DFT results

At the r2SCAN level, a (110)-oriented surface of ZrNi$_{3}$Zn$_{9}$ (space group C2/m) (NM calculation) shows a γ$_{surf}$ of 1.6 J/m². At the r2SCAN level, the (100) surface of TmCu4Ag (space group F-43m) shows a γ$_{surf}$ of 1.6 J/m². At the r2SCAN level, a (111)-oriented surface of Y$_{2}$Ni$_{2}$In (space group Cmmm) (NM calculation) shows a γ$_{surf}$ of 1.2 J/m². According to r2SCAN, the (100) surface of Ag2HgSnTeS3 (space group P1) (remark: perhaps lowered by a distortion) has a γ$_{surf}$ of 0.3 J/m². According to r2SCAN, the (041) surface of RbErZnSe3 (space group Cmcm) has a γ$_{surf}$ of 0.4 J/m². At the r2SCAN level, the (221) surface of Rb4ZrTe4 (space group P42/nmc) (remark: perhaps lowered by a distortion) shows a γ$_{surf}$ of 0.2 J/m². According to r2SCAN, the (130) surface of Ti4AlN2 (space group Cmcm) has a γ$_{surf}$ of 1.9 J/m². At the r2SCAN level, the (211) surface of Nb5Si3 (space group I4/mcm) shows a γ$_{surf}$ of 2.5 J/m². At the r2SCAN level, a (103)-oriented surface of LaNi$_{2}$In$_{2}$ (space group P4/nmm) (NM calculation) shows a γ$_{surf}$ of 1.1 J/m². According to r2SCAN+rVV10, a (114)-oriented surface of Pd$_{5}$Cd$_{2}$In (space group I4/mmm) has a γ$_{surf}$ of 1.5 J/m². At the r2SCAN+D4 level, the (0001) surface of Bi2SbTe3 (space group P-3m1) shows a γ$_{surf}$ of 0.1 J/m². According to r2SCAN, a (021)-oriented surface of Sc$_{2}$Rh$_{3}$Ge$_{5}$ (space group C2/c) has a γ$_{surf}$ of 1.1 J/m². According to r2SCAN+rVV10, a (001)-oriented surface of Pd$_{7}$InGa$_{2}$ (space group I4/mmm) has a γ$_{surf}$ of 1.7 J/m². At the r2SCAN level, a (001)-oriented surface of Sn$_{2}$MoO$_{6}$ (space group P4$_{2}$/mnm) shows a γ$_{surf}$ of 0.5 J/m². According to r2SCAN+rVV10, a (01$\bar{1}$1)-oriented surface of Ge$_{2}$Te$_{3}$ (space group P$\bar{3}$m1) has a γ$_{surf}$ of 0.3 J/m². At the r2SCAN level, a (101)-oriented surface of HoCoGe$_{3}$ (space group Cmmm) (NM calculation) shows a γ$_{surf}$ of 1.3 J/m². According to r2SCAN, a (110)-oriented surface of NiTaO$_{4}$ (space group I4$_{1}$md) has a γ$_{surf}$ of 1.1 J/m². According to r2SCAN, ErRh2Si2(105) surface (space group #139) has a γ$_{surf}$ of 1.8 J/m². According to r2SCAN, a (201)-oriented surface of LaCoNi$_{4}$ (space group Cmmm) has a γ$_{surf}$ of 1.7 J/m². According to r2SCAN+rVV10, a (20$\bar{1}$)-oriented surface of Zn$_{2}$Sn$_{2}$Sb$_{3}$P (space group C2) has a γ$_{surf}$ of 0.7 J/m². According to r2SCAN+rVV10, a (211)-oriented surface of Cs$_{2}$CaSe$_{2}$ (space group Ibam) has a γ$_{surf}$ of 0.3 J/m². At the r2SCAN+rVV10 level, the (121) surface of Hg5Pb (space group Pmmn) shows a γ$_{surf}$ of 0.5 J/m². At the r2SCAN+rVV10 level, a (010)-oriented surface of Ag$_{2}$AsS$_{2}$ (space group Pc) shows a γ$_{surf}$ of 0.4 J/m². According to r2SCAN, a (101)-oriented surface of Na$_{3}$RuH$_{7}$ (space group P4$_{2}$/mnm) has a γ$_{surf}$ of 0.3 J/m².